PBEsol gives W3Ag2 (space group Fmmm) a unit-cell parameter a of 3.163 angstrom, a unit cell dimension b of 4.443 angstrom, a c-axis length of 22.85 angstrom, a calculated density of 15.87 g/cm^3, a nearest-neighbor distance averaged over all atoms of 2.715 angstrom and a min. internuclear distance of 2.707 angstrom.
PBE predicts that ordered Sn₀.₂₅Si₀.₂₅Ge₀.₅ (space group #156) has a unit-cell parameter a of 4.177 angstrom and a c-axis length of 20.49 angstrom.
PBEsol gives α-cobalt (space group #194) a unit-cell parameter a of 2.458 angstrom, a c-axis length of 3.968 angstrom, a calculated density of 9.430 g/cm^3, a nearest-neighbor distance averaged over all atoms of 2.439 angstrom and a min. internuclear distance of 2.439 angstrom. Measurements on it find a = 2.507, c = 4.072 Å (hcp, 298 K) and a density of 8.9 g/cm³ (α, hexagonal).
PBE predicts that ordered Na₀.₅Li₀.₅NbO₃ (space group #146) has a unit-cell parameter a of 5.323 angstrom and a c-axis length of 15.10 angstrom.